First-principles data

monoclinic PdN2O6 in P21/c / v2-sregTM / calculated minimum direct band gap: 1.715 eV
orthorhombic silver indium disulfide (100) surface in Pna21, 10.5 Å thin film / HSEsol / calculated minimum direct band gap: 1.811 eV; vs observed: bulk AgInS2 (orthorhombic, Pna21): band gap 1.96 eV (single crystal)